Simulation summary

r²SCAN+rVV10 predicts that the reaction butanal → C4H7O* + H* (by C-H scission) on clean Mo(110) surface (1.12 nm² periodic slab model) (remark: not checked against measurements) has an energy of the adsorbed products relative to the separated reactants of -2.87 eV.
optB88-vdW//rev-vdW-DF2 gives the dissociation step *CHNC → *CH + *CN on the (10-11) facet of Ru (remark: not checked against measurements) a reaction energy at infinite separation of the adsorbed species of -1.51 eV.
rev-vdW-DF2//r²SCAN+rVV10 gives the reaction Mo(MeCp)(CO)2(NO) → Mo(MeCp)(CO)(NO)* + CO (Mo(MeCp)(CO)2(NO) = dicarbonyl(methylcyclopentadienyl)(nitrosyl)molybdenum) at a full inhibitor layer of bis(dimethylamino)dimethylsilane (bound by SiMe2(NMe2)2 + H* → SiC4H12N* + C2H7N; 1.8 per nm²), less one molecule per cell, on a-Al2O3 (7.2 OH/nm²) (1.11 nm² periodic slab model) (remark: not checked against measurements; one patch of a glass that a learned potential made; the slab has a lower form) an energy of the adsorbed products relative to the separated reactants of -0.04 eV and an energy of the separated products relative to the separated reactants of 0.03 eV.
RPBE//rev-vdW-DF2 predicts that the elementary step SiHCH3* + * → SiCH3* + H* on Co(0001) (remark: not checked against measurements) has a reaction energy at infinite separation of the adsorbed species of -0.22 eV.
RPBE//rev-vdW-DF2 predicts that the reaction CH3C(CH2)(CH3)N* → CH3C(CH2)CH3* + N* on N-terminated ε-TaN(10-11) (remark: not checked against measurements) has a reaction energy at infinite separation of the adsorbed species of -0.23 eV.
RPBE//rev-vdW-DF2 gives the reaction COH* → CO* + H* on Si-terminated Mo3Si(110) (remark: not checked against measurements) a reaction energy at infinite separation of the adsorbed species of -1.10 eV.
PBE0-D3(BJ) on r²SCAN+rVV10 geometries predicts that the reaction Si-N + CH3OH → Si-OCH3 + H-N of one molecule with one Si-N bond in a-SiN:H with 20 at.% H (Si44N62H26 model) (mean value for 3 representative bonds) (remark: the same calculation in r2SCAN+rVV10 missed its lab check on reaction energies; the glass is a bond-switching model; many such bonds gave no path; at some sites the attacked bond doesn't fully break; at some sites it includes a lasting rearrangement of the glass) has a ΔrE relative to the infinitely separated molecule and glass, negative if exoergic of 1.95 eV.
HSE06-D3(BJ)//r²SCAN+rVV10 predicts that the reaction N-H* + Ru(tmm)(CO)3 → N-Ru(CO)3(tmm·H)* (Ru(tmm)(CO)3 = tricarbonyl(trimethylenemethane)ruthenium) at a full inhibitor layer of butylamine (bound by BuNH2 → C4H11N*; 1.7 per nm²) on non-crystalline Si3N4 with 4.3 surface NH2 and 4.3 surface NH per square nanometer (1.16 nm² periodic slab model) (remark: not checked against measurements; its edge-sharing tetrahedra may be unusually reactive; one patch of a glass that a learned potential made; other bonds change too; the slab has a lower form) has an energy of the adsorbed products relative to the separated reactants of -0.77 eV.
optB88-vdW//rev-vdW-DF2 predicts that the reaction Ti(CH3C(CH3)O)* → Ti* + CH3C(CH3)O* on Si-terminated C54-TiSi2(111) (remark: this method puts whole depositions too far uphill) has a reaction energy at infinite separation of the adsorbed species of 0.82 eV.
HSE06-D3(BJ)//r²SCAN+rVV10 predicts that the reaction OH* + BuPO3H2 → O2P(OH)Bu* + H2O (BuPO3H2 = butylphosphonic acid) on a-TiO2 (4.1 OH/nm²) (1.46 nm² periodic slab model) (remark: not checked against measurements; one patch of a glass that a learned potential made; other bonds change too; the path is probably at a poor site) has an energy of the adsorbed products relative to the separated reactants of -1.75 eV, an energy of the separated products relative to the separated reactants of -1.53 eV and an energy of desorption of the volatile product of 0.22 eV.
optB88-vdW//r²SCAN+rVV10 predicts that the reaction O-H* + Ru(tmm)(CO)3 → O-Ru(CO)3(tmm·H)* (Ru(tmm)(CO)3 = tricarbonyl(trimethylenemethane)ruthenium) at a full inhibitor layer of CF3COOH (bound by CF3COOH + OH* → C2O2F3* + H2O; 3.4 per nm²) on a-SiO2 (4.1 OH/nm²) (1.45 nm² periodic slab model) (remark: not checked against measurements; one patch of a glass that a learned potential made; the slab has a lower form) has an energy of the adsorbed products relative to the separated reactants of 0.72 eV.
rev-vdW-DF2//r²SCAN+rVV10 gives the etch step *HfF2 + HF(g) → *HfF2-F + H (on 1 O) (HF splitting its H-F bond) on fluorinated monoclinic HfO2(001), with 7.6 bridging F per nm² (1.06 nm² cell) (remark: not checked against measurements; the surface is metastable, as it has a lower form) a product energy with respect to the separated reactants of -1.43 eV.
optB88-vdW//rev-vdW-DF2 predicts that the reaction SiH2F2* → SiHF2* + H* on Si-terminated tetragonal MoSi2(112) (remark: not checked against measurements) has a reaction energy at infinite separation of the adsorbed species of -1.01 eV.
r²SCAN+rVV10//rev-vdW-DF2 predicts that the reaction Mo(NH2)(OH)* + H* → Mo(NH2)* + H2O* on Mo/N-terminated β-Mo2N(001) (remark: this method puts whole depositions too far uphill; the program warned about an electronic state) has a reaction energy at infinite separation of the adsorbed species of 1.72 eV.
optB88-vdW//rev-vdW-DF2 gives the reaction Si3H8* → SiH3SiHSiH3* + H* on Ru/Si-terminated CsCl-type RuSi(110) (remark: not checked against measurements; an adsorbate has partly split; a bond is so stretched that an adsorbate may be little more than its pieces) a reaction energy at infinite separation of the adsorbed species of 0.49 eV.
RPBE//rev-vdW-DF2 predicts that the reaction Ti(CH3)2(Cp)* → Ti(CH3)2* + (Cp)* on Al-terminated Al3Ti(110) (remark: this method puts whole depositions too far uphill) has a reaction energy at infinite separation of the adsorbed species of 0.47 eV.
r²SCAN+rVV10//rev-vdW-DF2 predicts that the reaction CH3F* → CH3* + F* on Cu(111) (remark: not checked against measurements) has a reaction energy at infinite separation of the adsorbed species of -0.74 eV.
optB88-vdW//rev-vdW-DF2 gives the reaction CH3CHCH* → CH3CCH* + H* on Al-terminated γ-TiAl(110) (remark: not checked against measurements) a reaction energy at infinite separation of the adsorbed species of -0.62 eV.
rev-vdW-DF2 gives the reaction IrH(PF3)4* + H* → Ir(PF3)4* + H2* on the Ir(111) surface (remark: this method puts whole depositions too far uphill) a reaction energy at infinite separation of the adsorbed species of -0.14 eV.
RPBE//rev-vdW-DF2 gives the reaction CH2NH2* → CH2* + NH2* on Ni/Si-terminated NiSi(111) (remark: not checked against measurements) a reaction energy at infinite separation of the adsorbed species of -0.68 eV.
rev-vdW-DF2 on r²SCAN+rVV10 geometries predicts that the reaction Si-O + HF → Si-F + H-O of one molecule with one Si-O bond in amorphous Si44O66 cell representing SiOₓ at x = 1.5 (for a single 1.65 Å bond selected for its low transition-state energy, attacked Si coordinated by 3 O and 1 Si, leaving O by 2 Si, Si–O–Si angle 136°) (remark: the same calculation in r2SCAN+rVV10 missed its lab check on reaction energies; the glass is a bond-switching model) has a ΔrE relative to the infinitely separated molecule and glass, negative if exoergic of -0.18 eV.
optB88-vdW//r²SCAN+rVV10 gives the reaction aniline → NHPh* + H* (by N-H scission) on clean RuO2(110) (1.18 nm² periodic slab model) (remark: not checked against measurements; its electronic state is in doubt; r2SCAN+rVV10's magnetism here may be an artefact) an energy of the adsorbed products relative to the separated reactants of -2.36 eV.
HSE06-D3(BJ)//r²SCAN+rVV10 gives the etch step (*AsF)(*F)GaF2 → the surface without it + GaF3(g) (GaF3 leaving; once the site has reacted with 3 F2) on bare GaAs(110) (1.35 nm² cell) (remark: not checked against measurements) an energy of reaction with the products at infinite separation of 1.51 eV.
rev-vdW-DF2//r²SCAN+rVV10 gives the reaction Pb (adatom) + Ge (top layer) → Pb (top layer) + Ge (adatom) (an adatom's exchange into the top layer) on clean Si(001)-2×1, with its top layer of Ge (2.36 nm² cell) (remark: not checked against measurements) an energy of reaction of 0.68 eV and a ΔE_rxn, product at the best site found of 0.33 eV.
rev-vdW-DF2//r²SCAN+rVV10 predicts that the etch step (*Ge)3GeCl + H(g) → (*Ge)2GeHCl + *Ge• (H• breaking the Ge-Ge back bond) on Ge(111) capped by a monolayer of Cl, one on each topmost Ge (in-plane supercell area: 1.25 nm2) (remark: not checked against measurements; its electronic state is in doubt) has a product energy with respect to the separated reactants of -0.91 eV.
r²SCAN+rVV10//rev-vdW-DF2 gives the reaction Ti(CH3CH(CH3)O)2(NH2)* → Ti(CH3CH(CH3)O)2(NH)* + H* on N/Ti-terminated TiN(100) (remark: this method puts whole depositions too far uphill) a reaction energy at infinite separation of the adsorbed species of 0.39 eV.
rev-vdW-DF2 predicts that the elementary step C2H6* → 2 CH3* on HfSi(210) with Si termination (indexed with b < c < a) (remark: not checked against measurements) has a reaction energy at infinite separation of the adsorbed species of 0.69 eV.
ωB97M-V//r²SCAN+rVV10 gives the reaction O-H* + hexyne → O-(hexyne·H)* (hexyne = 3-hexyne) on hydroxylated monoclinic ZrO2(-111), with 4.5 bridging OH per nm² (1.33 nm² cell) (remark: not checked against measurements) a reaction energy from the separated reactants to the adsorbed products, with the surface annealed of -1.09 eV.
rev-vdW-DF2 gives cyclo[C(CCH)CHCHCHCH]* + * → cyclo[C(CCH)CCHCHCH]* + H* on CoAl(110) (Al/Co-terminated) (remark: not checked against measurements) a reaction energy at infinite separation of the adsorbed species of 0.04 eV.
rev-vdW-DF2//r²SCAN+rVV10 predicts that the reaction Bi (adatom) + Ge (top layer) → Bi (top layer) + Ge (adatom) (an adatom's exchange into the top layer) on 2×1 reconstruction of the clean Ge(001) surface (2.56 nm² simulation cell) (remark: not checked against measurements) has an energy of reaction of 0.01 eV.
rev-vdW-DF2 predicts that the reaction Zr(cyclo[CCHCHCHCH])(N(CH3)2)3* → Zr(N(CH3)2)3* + cyclo[CCHCHCHCH]* on Si-terminated ZrSi2(021) (axes c < a < b) (remark: this method puts whole depositions too far uphill) has a reaction energy at infinite separation of the adsorbed species of -0.06 eV.
ωB97M-V//r²SCAN+rVV10 gives the reaction aniline → NHPh* + H* (by N-H scission, opening one of the surface's Si-Ge bonds) on hydrogen-passivated Si0.5Ge0.5(100)-(2×1) surface with a single H on every dimer atom (1.22 nm² periodic slab model) (remark: not checked against measurements; one random arrangement of the alloy) an energy of the adsorbed products relative to the separated reactants of -0.63 eV.